First-principles data

r2SCAN+D4 predicts that I₂La₂O₄Si (P2₁/c, monoclinic) has a D_calc of 5.08 g/cc and a decomposition energy (negative if stable) of 7 meV per atom.
r2SCAN+rVV10 predicts that AsRbRh (P4/nmm, tetragonal) has a D_calc of 4.85 g/cc, a decomposition energy (negative if stable) of -6 meV per atom, a cohesion energy of 3.82 eV/atom and a total density of states (TDOS) at E_F of 0.55 per eV per atom.
r2SCAN+rVV10 gives La2Pt2I (P63/mmc) a D_calc of 9.04 g/cc, a decomposition energy (negative if stable) of 122 meV per atom, a cohesion energy of 5.67 eV/atom and a total density of states (TDOS) at E_F of 1.19 per eV per atom.
r2SCAN+rVV10 gives H₃LaPt (Cmcm, orthorhombic) a D_calc of 9.49 g/cc, a decomposition energy (negative if stable) of 39 meV per atom, a cohesion energy of 4.14 eV/atom and a total density of states (TDOS) at E_F of 0.35 per eV per atom.
DFT-r2SCAN predicts that HfZrSe3 (C2/m) has a D_calc of 7.34 g/cc, a decomposition energy (negative if stable) of 46 meV per atom, a cohesion energy of 5.44 eV/atom and a total density of states (TDOS) at E_F of 0.49 per eV per atom.
r2SCAN+rVV10 predicts that CSc₂Sn MAX phase has a D_calc of 5.07 g/cc, a decomposition energy (negative if stable) of -44 meV per atom, a cohesion energy of 5.72 eV/atom and a total density of states (TDOS) at E_F of 0.40 per eV per atom.
r2SCAN+rVV10 predicts that AgAsCl₆Rb₂ (Fm3̄m, cubic) has a D_calc of 3.50 g/cc, a decomposition energy (negative if stable) of 8 meV per atom and a cohesion energy of 3.02 eV/atom.
DFT-r2SCAN predicts that B₂CNi₂Yb (I4/mmm, tetragonal) has a D_calc of 8.50 g/cc, a decomposition energy (negative if stable) of -45 meV per atom, a cohesion energy of 5.73 eV/atom and a total density of states (TDOS) at E_F of 0.45 per eV per atom.
r2SCAN+U predicts that F₆Li₂MnPb (R3, rhombohedral) has a D_calc of 5.48 g/cc and a decomposition energy (negative if stable) of 43 meV per atom.
r2SCAN+U gives F₅K₂Ni (P2₁/c, monoclinic) a D_calc of 3.13 g/cc and a decomposition energy (negative if stable) of 22 meV per atom.
r2SCAN+D4 gives AlBr₂Ga₂Se₃ (P3̄m1, trigonal) a D_calc of 4.33 g/cc.
DFT-r2SCAN gives In₂Se₃ (C2/m, monoclinic) a D_calc of 5.37 g/cc, a decomposition energy (negative if stable) of 24 meV per atom and a cohesion energy of 3.14 eV/atom. In the lab, In2Se3 (hexagonal) shows a density of 5.8 g/cm³ (298 K). In the lab, In2Se3 (phase not stated) shows a cohesive energy of 3.05 eV per atom (heats of formation).
r2SCAN+D4 gives CdI2-type HfTe₂ a D_calc of 7.62 g/cc, a decomposition energy (negative if stable) of -133 meV per atom and a total density of states (TDOS) at E_F of 0.10 per eV per atom.
DFT-r2SCAN gives AgMgF3 (R-3c) a D_calc of 5.27 g/cc, a decomposition energy (negative if stable) of -15 meV per atom and a cohesion energy of 4.22 eV/atom.
r2SCAN+rVV10 predicts that Ba₂CdO₆Te (Fm3̄m, cubic) has a D_calc of 7.00 g/cc, a decomposition energy (negative if stable) of -77 meV per atom and a cohesion energy of 4.79 eV/atom.
r2SCAN+rVV10 gives Pt2SbTe2 (P63/mmc) a D_calc of 10.98 g/cc, a decomposition energy (negative if stable) of 31 meV per atom, a cohesion energy of 4.42 eV/atom and a total density of states (TDOS) at E_F of 0.34 per eV per atom.